Calculated properties

1. InP, silicon substitutional on indium next to a phosphorus monovacancy, charge +1, spin 1/2, about Cs symmetry, nucleus: P with 4 In at 2.54 to 2.59 Å, 6.62 Å from the atom with the most spin, mean of 2 alike: DD-PBE0 on HSE06 geometries (remark: the isotropic part lacks core polarization) isotropic ³¹P hyperfine coupling a 48.4 MHz, axial ³¹P hyperfine coupling b (A∥ = a + 2b) 5.43 MHz
2. amorphous indium zinc oxide with an atomic In:Zn ratio of 5:1, O atom (bonded to 2 In and 1 Zn; to 3 In and 1 Zn without the defect; 3.14 Å from the defect) at interstitial H (charge -1; as a hydroxyl; nearest metals In at 2.4 Å, Zn at 2.5 Å, In at 2.7 Å, In at 2.9 Å and In at 2.9 Å): DFT-r2SCAN (remark: not checked against measurements; a learned potential made the glass; it may ionize in a larger cell; metals trap two of the electrons, and in HSE06 such forms are almost never as stable as charge +1; without the cell's charged background, about 0.2 eV higher per unit of positive charge; with the core hole its sign may differ) initial-state O 1s binding-energy shift (relative to its element's mean in the defect-free film) -0.16 eV, initial-state O 1s binding-energy shift (relative to the same atom without the defect) -0.05 eV
3. Al2O3/Si(001), O atom (bonded to 3 Al at 1.79 to 1.85 Å; 2.3 Å from the defect's centre; 2.7 Å into the amorphous Al2O3 from the interface) at an O vacancy (charge +2; 2.8 Å into the amorphous Al2O3 from the interface) in a stack: DFT-HSE06 (remark: one small model of the interface; includes a wider rearrangement of the stack) intrinsic-atomic-orbital (IAO) charge of O (ground state) -0.89 e
4. cubic Y2O3, zirconium substitutional on yttrium next to an oxygen monovacancy, charge 0, spin 1/2, on the Y site with 6 O at a mean 2.28 Å, about C1 symmetry, nucleus: Zr with 5 O at 2.08 to 2.32 Å, part of the defect and with the most spin: DD-PBE0 on HSE06 geometries (remark: the isotropic part lacks core polarization) axial ⁹¹Zr hyperfine coupling b (A∥ = a + 2b) -7.05 MHz